Calculated properties

r2SCAN+rVV10 run on clean (0001) surface of ruthenium, RuO4 adsorbed on a full inhibitor layer of trimethoxy(propyl)silane (bound by Si(nPr)(OMe)3 → SiC6H15O3* + ½ H2; 1.9 per nm²), less one molecule per cell,, lateral cell area: 1.57 nm² finished: d(O_ads–Ru_surf), shortest = 1.95 Å, h(Ru) of the precursor above the uppermost heavy atom of the unperturbed layer = -2.5 Å, net Bader charge on the adsorbed molecule = -1.53 e
HSE06 on r2SCAN+rVV10 geometries run on tetragonal (P42/nmc) ZrO2 doped with Ca on 3.12% of the cation sites, with compensating vacancies on 1.56% and uncompensated vacancies on 1.56% of the O sites, zero pressure, one Zr31CaO62 SQS (remark: not checked against measurements) finished: computed band gap (counting any defect levels) = 2.14 eV
HSE06 on r2SCAN geometries run on amorphous In-Ga-Zn oxide (In:Ga:Zn = 3:1:2), Zn atom (bonded to 4 O at 1.92 to 2.00 Å), defect-free, quenched sample 2 (remark: such values missed their lab check; a learned potential made the glass) finished: nuclear quadrupole coupling constant C_Q of ⁶⁷Zn = 10.2 MHz
RPBE on r2SCAN+rVV10 geometries run on single Ir atom on unsupported pristine monolayer hexagonal BN at 6% equibiaxial tensile strain (remark: not checked against measurements) finished: cross-layer diffusion barrier starting at the landing site = 2.71 eV